First-principles data

a T-phase (P42/nmc) HfO$_{2}$ (101) film with 2 layers of metal ions and vacuum on both sides (4 adsorbed H$_{2}$O per face per 45 Å² surface unit cell, indices based on a 3.6 × 3.6 × 5.2 Å unit cell) was studied in PBEsol on r2SCAN+rVV10 geometries (remark: not checked against measurements; it may have no barrier to the lower form; only metastable), where its energy with respect to the bulk monoclinic (P21/c) phase and isolated H$_{2}$O at 0 K equals -123.2 meV per cation.
Within LDA on r2SCAN+rVV10 geometries, an M-phase (P21/c) Hf$_{0.5}$Zr$_{0.5}$O$_{2}$ (111) film with 5 layers of metal ions and vacuum on both sides (alternating Hf/Zr layers, coverage of 1 H$_{2}$O per 49 Å² surface cell on each side) (remark: not checked against measurements) is found to have an energy with respect to the bulk monoclinic (P21/c) phase and isolated H$_{2}$O at 0 K of 277.2 meV per cation.
a T-phase (P42/nmc) ZrO$_{2}$ (001) film with 8 layers of metal ions and vacuum on both sides (2 adsorbed H$_{2}$O per face per 26 Å² surface unit cell, indices based on a 3.6 × 3.6 × 5.2 Å unit cell) was studied in HSE06 on r2SCAN+rVV10 geometries (remark: not checked against measurements; it may have no barrier to the lower form; only metastable), where its energy with respect to the bulk monoclinic (P21/c) phase and isolated H$_{2}$O at 0 K equals 150.5 meV per cation.